Compound  Space group  Case  Theory  Remark  Activation barrier Ea for H2(ads) dissociation calculated with the RPBE functional [eV]  RPBE energy of the H2 dissociation transition state relative to the gas-phase molecule and clean surface [eV]  RPBE energy of H2 fragments coadsorbed on neighboring sites [eV]
Cr4AlB4  Immm  (001) surface  RPBE  on the Cr side of (001), nearest to Cr  0.25  -0.18  -0.47